## Ir(acac)3* -> Ir(CH3C(O)CC(CH3)O)(acac)2* + H* on Ir(211), CH3 precoverage 5.5 per nm², 1.82 nm² cell, acac: acetylacetonate
harmonic transition-state theory on RPBE//rev-vdW-DF2 results
remark: any barrier to entering the layer is left out; may be too fast, as any rise to the separated fragments isn't counted
log10 of the reactive sticking probability at 300 °C, assuming no blocking by the layer: -43.0

## bond-breaking step MoO2I2* → MoOI2* + oxygen adatom on molybdenum (321) with a preadsorbed CO density of 7.2 nm⁻², simulation cell of 1.11 nm² in the surface plane
harmonic transition-state theory on RPBE//rev-vdW-DF2 results
remark: the saddle has no imaginary mode on a rigid slab; the surface itself rearranges; the layer rearranges into a higher form than its reference, and a lower one may exist; may be too fast, as any rise to the separated fragments isn't counted
log10 of the reactive sticking probability at 300 °C, assuming no blocking by the layer: 0.0

## H abstraction from CH3OH* forming CH2OH* and H* on Rh(111) functionalized with 1.9 acac per nm², 1.57 nm² cell, acac: acetylacetonate
harmonic transition-state theory on optB88-vdW//rev-vdW-DF2 results
remark: the same calculation in rev-vdW-DF2 missed its lab check on clean surfaces' barriers; the barrier may be too high, as the path starts above the reactants' lowest state; any barrier to entering the layer is left out
log10 of the reactive sticking probability at 300 °C, assuming no blocking by the layer: -1.7

## the reaction CH3CH2I* → CH3CHI* + H* on Ru(0001) precovered with 1.3 PhEt per nm², 1.59 nm² cell, PhEt: ethylbenzene
harmonic transition-state theory on rev-vdW-DF2 results
remark: this method missed its lab check on clean surfaces' barriers; any barrier to entering the layer is left out; further bonds break past the saddle
log10 of the reactive sticking probability at 300 °C, assuming no blocking by the layer: -3.2